unsupported 6-cation-layer HfO$_2$ (010) slab cleaved from the antipolar Pbca phase, indexed on a 10.0 × 5.2 × 5.0 Å cell, at +3% biaxial strain, bare by r²SCAN+rVV10 (remark: not checked against measurements; the k-mesh can miss a band edge) -> mean electron affinity χ of the two faces, referenced to the bulk conduction band minimum 3.80 eV
unsupported 6-cation-layer slab model of the rutile (P42/mnm) SnO$_2$ (100) surface, at -2% biaxial strain, bare by HSE06 on r²SCAN+rVV10 geometries (remark: not checked against measurements; the k-mesh can miss a band edge) -> mean electron affinity χ of the two faces, referenced to the bulk conduction band minimum 6.26 eV
a free-standing (110) film of 6 cation layers cut from tetragonal (P42/nmc) ZrO2, indexed on a 3.6 × 3.6 × 5.2 Å cell, with 1 × (O replaced by 2 F) on each face per 26 Å² cell by HSE06 on r²SCAN+rVV10 geometries (remark: not checked against measurements; it may have no barrier to the lower form; only metastable; the k-mesh can miss a band edge) -> χ (from bulk CBM, face with higher E$_{vac}$) 3.62 eV, EA (bulk band edge, lower-vacuum-level surface) 3.57 eV
free-standing brookite TiO$_2$(100) slab with 6 cation layers, indexed on a 9.2 × 5.4 × 5.1 Å cell, with 1 × (O replaced by 2 Cl) on each face per 28 Å² cell by one-shot HSE06 on r²SCAN+rVV10 orbitals and geometries (remark: not checked against measurements; one-shot gaps come out too wide in this compound; the k-mesh can miss a band edge) -> mean electron affinity of the two faces 4.99 eV, computed bandgap energy (counting any surface states) 3.60 eV
free-standing (01-11) film of 6 cation layers cut from hexagonal (P-3m1) La2O3, indexed on a 3.9 × 3.9 × 6.1 Å cell, 2×1 cell, with 1 H2O taken up on each face per 55 Å² cell by r²SCAN+rVV10 (remark: not checked against measurements; sensitive to the arrangement of H; the k-mesh can miss a band edge) -> mean electron affinity χ of the two faces, referenced to the bulk conduction band minimum 1.09 eV
free-standing (101) slab of monoclinic (P21/c) Hf$_{0.5}$Zr$_{0.5}$O$_2$ with 7 cation layers, Hf and Zr in alternate planes, bare by r²SCAN+rVV10 (remark: not checked against measurements; the k-mesh can miss a band edge) -> mean electron affinity χ of the two faces, referenced to the bulk conduction band minimum 2.02 eV
freestanding (11$\bar{2}$0)-oriented α-Al$_2$O$_3$ (corundum structure, R$\bar{3}$c) film 6 cation layers thick, indexed on a 4.8 × 4.8 × 13.0 Å cell, with 1 × (O added as a peroxide) on each face per 36 Å² cell by r²SCAN+rVV10 (remark: not checked against measurements; the k-mesh can miss a band edge) -> mean electron affinity χ of the two faces, referenced to the bulk conduction band minimum 1.78 eV
a free-standing (001) film of 6 cation layers cut from β (C2/m) Ga2O3, indexed on a 12.2 × 3.0 × 5.8 Å cell, 2×1 cell, with 2 HCl taken up on each face per 37 Å² cell by one-shot HSE06 on r²SCAN+rVV10 orbitals and geometries (remark: not checked against measurements; sensitive to the arrangement of H; the k-mesh can miss a band edge) -> mean electron affinity χ of the two faces, referenced to the bulk conduction band minimum 4.84 eV
unsupported 8-cation-layer slab model of the rutile (P42/mnm) GeO$_2$ (100) surface, bare by one-shot HSE06 on r²SCAN+rVV10 orbitals and geometries (remark: not checked against measurements; the k-mesh can miss a band edge) -> mean electron affinity χ of the two faces, referenced to the bulk conduction band minimum 5.86 eV